We ran HSE06 on the (100) surface of InAsO4 (space group I41/amd) (10.3 Å film) and found that its E_vac − E_CBM is 5.39 eV. We ran HISS on the (010) surface of GaAl2As3 (gallium aluminum arsenide) (space group Pmn21, No. 31) (t_film = 12.1 Å) and found that its E_vac − E_CBM is 3.99 eV. We ran vdW-DF-C09 on a 2D form of Al2Te5 (aluminum telluride) (space group C2/m, No. 12) (1L) and found that its E_vac − E_CBM is 3.48 eV. We ran r2SCAN on the BaAg2SiSe2Te2 (100) surface (space group C2, No. 5) (t_film = 7.3 Å) and found that its E_vac − E_CBM is 3.45 eV. We ran vdW-DF-cx on the (11-20) surface of NaAgCdSe2 (sodium silver cadmium selenide) (space group P3m1, No. 156) (t_film = 8.7 Å) and found that its E_vac − E_CBM is 3.70 eV. When the (110) surface of CaBiS2Br (space group C2/m) (7.7 Å film) is calculated with PBEsol, the E_vac − E_CBM is 3.92 eV. We ran rVV10 on a 2D form of scandium triiodide (ScI3) (space group R-3, No. 148) (3 layers thick) and found that its E_vac − E_CBM is 4.31 eV. When the (100) surface of FrAuSe (space group Cmcm) (10.9 Å film) is calculated with r2SCAN+D4, the E_vac − E_CBM is 2.14 eV. We ran TASK on the MgZn2S2Te (100) surface (space group Imm2, No. 44) (t_film = 10.0 Å) and found that its E_vac − E_CBM is 2.35 eV. When the (100) surface of Cd2HgTe3 (cadmium mercury telluride) (space group Pmn21, No. 31) (t_film = 9.2 Å) is calculated with HSE06, the E_vac − E_CBM is 3.82 eV. When the TiGeO4 (001) surface (space group P21/c, No. 14) (t_film = 9.8 Å) is calculated with r2SCAN+rVV10, the E_vac − E_CBM is 4.73 eV. When the (10-10) surface of wurtzite LiBr (space group P63mc) (7.2 Å film) is calculated with HSE06, the E_vac − E_CBM is 1.82 eV. We ran r2SCAN on the Pb3Sn2S4Se (100) surface (space group I4mm, No. 107) (t_film = 8.3 Å) and found that its E_vac − E_CBM is 3.37 eV. We ran r2SCAN on the (110) surface of LaZrTe3 (lanthanum zirconium telluride) (space group C2/m, No. 12) (t_film = 7.8 Å) and found that its E_vac − E_CBM is 4.49 eV. We ran r2SCAN on the (110) surface of Na3BiO4 (sodium bismuth oxide) (space group P2/c, No. 13) (t_film = 8.5 Å) (remark: doubtful: the cell's symmetry or starting geometry may have kept it from a lower structure) and found that its E_vac − E_CBM is 4.32 eV. When the (110) surface of lithium metasilicate (Li2SiO3) (space group Cmc21, No. 36) (t_film = 14.0 Å) is calculated with WC, the E_vac − E_CBM is 1.34 eV. When the Rb2WF4Cl2 (010) surface (space group C2/m, No. 12) (t_film = 6.2 Å) is calculated with r2SCAN+SOC, the E_vac − E_CBM is 2.44 eV. We ran r2SCAN-L on the Cu2CdSiS3Se (010) surface (space group Cm, No. 8) (t_film = 15.5 Å) and found that its E_vac − E_CBM is 4.21 eV. We ran r2SCAN+D3(BJ) on the RbKSb2S4 (100) surface (space group C2, No. 5) (t_film = 19.0 Å) and found that its E_vac − E_CBM is 2.96 eV. We ran rev-vdW-DF2 on a 2D form of MgBi2Te4 (magnesium bismuth telluride) (space group R-3m, No. 166) (2 layers thick) and found that its E_vac − E_CBM is 4.30 eV. When a sheet of TiMoS4 (space group Cm) (2 layers) is calculated with rev-vdW-DF2, the E_vac − E_CBM is 6.26 eV. We ran LDA on the InGa4AsSb4 (11-20) surface (space group R3m, No. 160) (t_film = 4.3 Å) and found that its E_vac − E_CBM is 3.90 eV. When the RaBiO2I (100) surface (space group Cmcm, No. 63) (t_film = 6.2 Å) is calculated with PBEsol, the E_vac − E_CBM is 3.74 eV. We ran rVV10 on a sheet of As2O3 (space group C2) (1 layer) and found that its E_vac − E_CBM is 2.25 eV.